Calculated properties

Calculations on the Mg-terminated cubic perovskite-structured KMgF₃(001)/Pt(111) interface with r2SCAN+rVV10 yield an interface distance d_int of 2.77 Å.

Calculations on an AlN(112̄0)/Pd(111) stack with r2SCAN+rVV10 (remark: an idealized interface; this method failed its lab check) yield a clamped-ion inverse interface capacitance of -1.7 m²/F and a ΔEOT in the optical (ion-clamped) limit of -0.6 Å.

Calculations on a MoS₂/phosphorene heterobilayer with HSE06 with r2SCAN's spin-orbit shift yield a computed bandgap of phosphorene of 1.554 eV and a computed bandgap of MoS₂ of 2.074 eV.

Calculations on a Mg(OH)₂(0001)/1L MoTe₂ stack with r2SCAN+rVV10 (remark: this method missed its lab check) yield an out-of-plane electronic dielectric constant of the film of 2.55.

With r²SCAN, we obtain for amorphous Ta0.9Sn0.1O2.45 on 4H-SiC (remark: a learned potential made the glass) an insulator density of 6.741 g/cm³ and an electronic dielectric constant of the gate insulator of 3.828.

With r2SCAN+rVV10 with HSE06 band edges, we obtain for P42/mnm MgF2(100) on P42/mnm MgTa2O6(100) a valence band discontinuity ΔEv (positive if higher in MgF₂) of -2.46 eV and a conduction band discontinuity ΔEc (positive if higher in MgF₂) of 2.73 eV.

Calculations on the RuTe₂(110)/K₃AuO(110) heterojunction with r2SCAN+rVV10 with HSE06 band edges yield a valence band discontinuity ΔEv (positive if higher in RuTe₂) of -0.10 eV and a conduction band discontinuity ΔEc (positive if higher in RuTe₂) of -0.81 eV.

With HSE06 + SOC, we obtain for CdTe/Cd₀.₅₆₂₅Mg₀.₄₃₇₅Se₀.₃₇₅Te₀.₆₂₅ on a (001) CdTe substrate a conduction band discontinuity ΔEc (positive if higher in Cd₀.₅₆₂₅Mg₀.₄₃₇₅Se₀.₃₇₅Te₀.₆₂₅) of 0.105 eV, a valence band discontinuity ΔEv (positive if higher in CdTe) of 0.340 eV, a computed bandgap of CdTe of 1.266 eV and a computed bandgap of Cd₀.₅₆₂₅Mg₀.₄₃₇₅Se₀.₃₇₅Te₀.₆₂₅ of 1.711 eV.

Calculations on a La₂SiO₅(010)/Mo(100) stack with r2SCAN+rVV10 (remark: this method missed its lab check) yield a bulk static dielectric constant of the film material along the film normal of 14.5 and a surface-normal component of the film material's bulk electronic dielectric tensor of 3.65.

With r2SCAN+rVV10, we obtain for Pnma GeSe(100) on R-3m SrZrN2(10-14) a work of separation W_sep of 0.92 J m-2, a minimum interfacial distance of 1.85 Å and a dipole potential step across the interface of 1.62 eV.

Calculations on a crystalline Pt₃Sc/HfO₂ gate stack, with 7 O/nm² at the interface with r²SCAN (remark: a learned potential made the glass) yield a Φm of the separated electrode of 4.620 eV and an unrelaxed work of separation of 4.089 J m-2.

Calculations on I222 Ag2BaSnS4(001) on F-43m InSb(110) with r2SCAN+rVV10 with HSE06 band edges yield a valence band discontinuity ΔEv (positive if higher in Ag₂BaSnS₄) of -0.37 eV and a conduction band discontinuity ΔEc (positive if higher in Ag₂BaSnS₄) of 0.86 eV.

With r2SCAN+rVV10, we obtain for a MgPd(110)/Ag₂MoO₄(110) stack (remark: this method failed a lab check: work of separation) a work of separation W_sep of 2.08 J m-2.

With r2SCAN+rVV10, we obtain for monolayer ZrS2 on graphite an unrelaxed work of separation W_sep of 0.309 J m-2, a vertical distance between the monolayer and the surface of 3.358 Å, a WF of the contact of 4.349 eV and a vacuum-level shift ΔE_vac upon sheet adsorption of 0.963 eV.

With r2SCAN+rVV10, we obtain for a Rh(100)/PbSe(100) stack (remark: this method failed a lab check: work of separation) a work of separation W_sep of 2.54 J m-2.

Calculations on the InAs(110)/InP(110) heterojunction with r2SCAN+rVV10 with dielectric-dependent hybrid r2SCAN band edges yield a valence band discontinuity ΔEv (positive if higher in InAs) of 0.48 eV.

Calculations on the PtF₄(100)/PbClF(001) heterojunction with r2SCAN+rVV10 with HSE06 band edges yield a valence band discontinuity ΔEv (positive if higher in PtF₄) of -0.90 eV.

With r2SCAN+rVV10, we obtain for the FeB-structured TiSi(001)/Al(001) interface an interface distance d_int of 1.72 Å.

With r2SCAN with HSE06 band edges, we obtain for diamond(100) contacted by ZrNi₃ (remark: this method failed its lab check) an electron barrier height of 4.18 eV and a hole barrier height of 1.12 eV.

Calculations on a NbO(100)/BaGeO₃(001) stack with r2SCAN+rVV10 (remark: this method failed a lab check: work of separation) yield a work of separation W_sep of 1.49 J m-2.

With r2SCAN+rVV10, we obtain for a ZrSi₂(021)/MgAl₂O₄(110) stack a minimum interfacial distance of 2.21 Å and a dipole potential step across the interface of 0.69 eV.

With r2SCAN+rVV10 with HSE06 band edges, we obtain for the orthorhombic perovskite-structured LaScO₃(100)/Al(111) interface an electron barrier height of 1.80 eV.

With r2SCAN+rVV10, we obtain for an Al(100)/Li₂PdO₂(011) stack (remark: this method failed a lab check: work of separation) a work of separation W_sep of 1.09 J m-2.

With HSE06 + SOC, we obtain for Ga₀.₁₈₇₅Al₀.₈₁₂₅P/Al₀.₅Ga₀.₅As₀.₁₂₅P₀.₈₇₅ on a (110) Al₀.₅Ga₀.₅P substrate a conduction band discontinuity ΔEc (positive if higher in Al₀.₅Ga₀.₅As₀.₁₂₅P₀.₈₇₅) of 0.176 eV, a valence band discontinuity ΔEv (positive if higher in Ga0.1875Al0.8125P) of -0.307 eV, a computed bandgap of Ga0.1875Al0.8125P of 2.226 eV and a computed bandgap of Al₀.₅Ga₀.₅As₀.₁₂₅P₀.₈₇₅ of 2.095 eV.